Compound	Space group	System	Method	Remark	Work function [eV]	measured
nickel silicide NiSi2	P-3m1, no. 164	(0001) facet, t_film = 5.3 Å	revPBE	-	5.09	NiSi2 (Fm-3m): work function 5.03 eV
Fe3Sn intermetallic	P63/mmc, no. 194	(0001) facet, t_film = 8.5 Å	DFT (PBE)	-	4.52	-
FePTe3	C2/m, no. 12	2D sheet, number of layers: 1	optB88-vdW	doubtful	4.74	-
RbNiFeAs2	I-4m2	(100) surface, 5.7 Å film	DFT-LDA	doubtful	3.73	-
titanium molybdenum nitride Ti3MoN2	Imm2, no. 44	(010) facet, t_film = 6.2 Å	DFT (PBEsol)	-	3.57	-
WOS (100) surface	Cmmm, no. 65	t_film = 13.8 Å	DFT (PBEsol)	-	4.76	-
Hf2S2TeSe	-	2D sheet	PW91	doubtful	4.91	-
Mo2V2Se3Te5	Pm	sheet, 2 layers	PBE+D3(BJ)	doubtful	4.69	-